First-principles data

compound, space group, system, method, remark, κ_lat at 300 K with boundary scattering (L = 20 nm) [W/m-K], κ_lat at 300 K with boundary scattering (L = 100 nm) [W/m-K], κ_lat at 300 K with boundary scattering (L = 1000 nm) [W/m-K]
3C-SiC, -, "Ag incorporated on the Si sublattice, neutral defect with 3 unpaired electrons, concentration 1 × 10²⁰ cm⁻³", PBEsol (partly with r²SCAN force constants) + T-matrix and Boltzmann transport, "the same calculation in r2SCAN missed its lab check; leaves out scattering by the defect's spin or reorientation; may not be converged in the phonon mesh; from a small supercell, whose images affect the defect strongly", 29.4, 64.1, 102
C, Fd-3m, "V on C's site, neutral, 1 unpaired electron, 1e20 defects/cm³", r²SCAN + T-matrix and Boltzmann transport, "this method missed its lab check; leaves out scattering by the defect's spin or reorientation; rough, as its electronic state depends on the k-points", 60.4, 154, 274